DFT results

| compound | system | functional | remark | result |
|---|---|---|---|---|
| amorphous indium-gallium oxide (1:5 In:Ga) | O atom (neighbours Ga at 1.82 Å (which has 4 O), Ga at 1.86 Å (5 O), Ga at 2.10 Å (5 O); 2.21 Å from the defect) at an O vacancy (charge +2; the missing O was bonded to 3 Ga; nearest metals Ga at 2.0 Å, Ga at 2.0 Å, Ga at 2.3 Å, Ga at 2.8 Å and Ga at 3.0 Å), 1 eV broadening, energies calibrated against the measured ZnO peak | LAK with a full core hole on r2SCAN geometries | not checked against measurements; a learned potential made the glass | peak cross-section of the O K-edge absorption (1st of 3 peaks) 0.94 Mb; peak cross-section of the O K-edge absorption (2nd of 3 peaks) 0.91 Mb; peak cross-section of the O K-edge absorption (3rd of 3 peaks) 0.48 Mb |
| amorphous InGaZnO4 of low density (5.24 g/cm³) | mean spectrum of 8 random O atoms, defect-free, quenched sample 6, 1 eV broadening, energy scale calibrated to ZnO's measured peak | r2SCAN with a full core hole | not checked against measurements; a learned potential made the glass | peak cross-section of the O K-edge absorption (1st of 2 peaks) 0.99 Mb; peak cross-section of the O K-edge absorption (2nd of 2 peaks) 0.99 Mb |
| amorphous In-Ga-Zn oxide (In:Ga:Zn = 5:1:6) | O atom (neighbours Ga at 1.90 Å (which has 4 O), Zn at 2.01 Å (4 O), In at 2.08 Å (5 O), Zn at 2.18 Å (5 O)), defect-free, quenched sample 5, 1 eV broadening, energy scale calibrated to ZnO's measured peak | r2SCAN with a full core hole | not checked against measurements; a learned potential made the glass | peak cross-section of the O K-edge absorption (1st of 2 peaks) 1.16 Mb; peak cross-section of the O K-edge absorption (2nd of 2 peaks) 0.61 Mb |
| amorphous gallium-zinc oxide (2:1 Ga:Zn) | O atom (neighbours Ga at 1.87 Å (which has 4 O), Ga at 1.89 Å (4 O), Ga at 1.92 Å (5 O)), pristine, quenched model 6, 1 eV broadening, energies calibrated against the measured ZnO peak | LAK with a full core hole on r2SCAN geometries | not checked against measurements; a learned potential made the glass | peak cross-section of the O K-edge absorption (1st of 2 peaks) 1.22 Mb; peak cross-section of the O K-edge absorption (2nd of 2 peaks) 0.73 Mb |